DFT results

Ac2SiBr2 [P-3m1]
functional: r²SCAN+rVV10 shifted to the HSE06 gap
calculated onset above band gap: 0.03 eV
onset of direct absorption at 10 per μm: 1.02 eV
direct absorption at 589 nm: 20 per μm
efficiency of an ideal solar cell 0.5 μm thick by direct absorption: 27.1 %

Cr3TeI6Cl [P3m1]
functional: r²SCAN+U+rVV10 shifted to the HSE06 gap
calculated onset above band gap: 0.21 eV
onset of direct absorption at 10 per μm: 2.03 eV
direct absorption at 589 nm: 16 per μm
efficiency of an ideal solar cell 0.5 μm thick by direct absorption: 22.4 %

LiBa2Ge3 [Fddd]
functional: r²SCAN shifted to the HSE06 gap
calculated onset above band gap: 0.04 eV
onset of direct absorption at 10 per μm: 0.78 eV
direct absorption at 589 nm: 33 per μm
efficiency of an ideal solar cell 0.5 μm thick by direct absorption: 2.6 %

Li2MnBr6 [P-31m]
functional: r²SCAN+U+rVV10 shifted to the HSE06 gap
calculated onset above band gap: 0.15 eV
onset of direct absorption at 10 per μm: 1.49 eV
direct absorption at 589 nm: 26 per μm
efficiency of an ideal solar cell 0.5 μm thick by direct absorption: 28.8 %

Na2MnUSe4 [P2/m]
functional: r²SCAN shifted to the HSE06 gap
calculated onset above band gap: 0.39 eV
onset of direct absorption at 10 per μm: 2.80 eV
direct absorption at 589 nm: 0.00 per μm
efficiency of an ideal solar cell 0.5 μm thick by direct absorption: 12.6 %

K5CuP2 [R-3m]
functional: r²SCAN+rVV10 shifted to the HSE06 gap
calculated onset above band gap: 0.63 eV
onset of direct absorption at 10 per μm: 2.65 eV
direct absorption at 589 nm: 0.24 per μm
efficiency of an ideal solar cell 0.5 μm thick by direct absorption: 12.4 %

Al2AmSe4 [Cccm]
functional: r²SCAN+rVV10 shifted to the HSE06 gap
calculated onset above band gap: 0.17 eV
onset of direct absorption at 10 per μm: 2.79 eV
direct absorption at 589 nm: 0.00 per μm
efficiency of an ideal solar cell 0.5 μm thick by direct absorption: 13.7 %

Sr2GdRuO6 [P2_1/c]
functional: r²SCAN shifted to the HSE06 gap
calculated onset above band gap: 0.57 eV
onset of direct absorption at 10 per μm: 3.07 eV
direct absorption at 589 nm: 0.00 per μm
efficiency of an ideal solar cell 0.5 μm thick by direct absorption: 5.5 %

CdZnSi2P4 [I-4]
functional: r²SCAN shifted to the HSE06 gap
calculated onset above band gap: 0.58 eV
onset of direct absorption at 10 per μm: 3.17 eV
direct absorption at 589 nm: 0.00 per μm
efficiency of an ideal solar cell 0.5 μm thick by direct absorption: 8.3 %

SnMo5O8 [P2_1/c]
functional: r²SCAN+U shifted to the HSE06 gap
calculated onset above band gap: 0.03 eV
onset of direct absorption at 10 per μm: 0.90 eV
direct absorption at 589 nm: 15 per μm
efficiency of an ideal solar cell 0.5 μm thick by direct absorption: 15.4 %

Cu4BrCl5 [Pmmn]
functional: r²SCAN shifted to the HSE06 gap
calculated onset above band gap: 0.09 eV
onset of direct absorption at 10 per μm: 0.41 eV
direct absorption at 589 nm: 7.5 per μm
efficiency of an ideal solar cell 0.5 μm thick by direct absorption: 4.6 %

UPuO4 [R-3m]
functional: r²SCAN+U shifted to the HSE06 gap
calculated onset above band gap: 0.17 eV
onset of direct absorption at 10 per μm: 1.27 eV
direct absorption at 589 nm: 2.4 per μm
efficiency of an ideal solar cell 0.5 μm thick by direct absorption: 26.7 %

hexagonal gallium monotelluride [P6_3/mmc]
functional: r²SCAN+rVV10 shifted to the HSE06 gap
calculated onset above band gap: 1.08 eV
onset of direct absorption at 10 per μm: 2.93 eV
direct absorption at 589 nm: 1.1 per μm
efficiency of an ideal solar cell 0.5 μm thick by direct absorption: 10.3 %

BaAg2HfSe4 [I222]
functional: r²SCAN+rVV10 shifted to the HSE06 gap
calculated onset above band gap: 0.43 eV
onset of direct absorption at 10 per μm: 2.86 eV
direct absorption at 589 nm: 2.7 per μm
efficiency of an ideal solar cell 0.5 μm thick by direct absorption: 17.7 %

SrCo(PO4)2 [R-3]
functional: r²SCAN+U shifted to the HSE06 gap
calculated onset above band gap: 0.10 eV
onset of direct absorption at 10 per μm: 2.62 eV
direct absorption at 589 nm: 0.00 per μm
efficiency of an ideal solar cell 0.5 μm thick by direct absorption: 11.4 %

Cs3RbTl2H6 [P-3m1]
functional: r²SCAN+rVV10 shifted to the HSE06 gap
calculated onset above band gap: 0.46 eV
onset of direct absorption at 10 per μm: 2.84 eV
direct absorption at 589 nm: 0.00 per μm
efficiency of an ideal solar cell 0.5 μm thick by direct absorption: 9.3 %